Calculated properties

Formula; Space group; Case; Theory; Result
Pd9AlIn2; Immm; +2.4% biaxial strain in the (001) plane, other dimensions held; r2SCAN; lowest optical phonon frequency at Γ (imaginary shown as negative) 54.97 cm⁻¹
tetragonal Pt₂BaBAs; No. 107; -; PET-OMat-S (machine-learned potential); E_f -0.50 eV atom⁻¹